Q: What does DFT-r2SCAN give for hexagonal RaPb3O4 (P-62c)?
A: The energy offset between the first and second valence bands is 0.00 eV.

Q: What does r2SCAN+rVV10 give for orthorhombic Cs2HgCl4 (Pnma)?
A: The energy offset between the first and second valence bands is 0.00 eV.

Task: estimate the DFT-r2SCAN result for cubic Na6ZnF8 (Fm-3m).
Answer: energy offset between the first and second valence bands 0.00 eV

Q: What does r2SCAN+rVV10 give for monoclinic GaSiSe3 (C2/m)?
A: The energy offset between the first and second valence bands is 0.14 eV.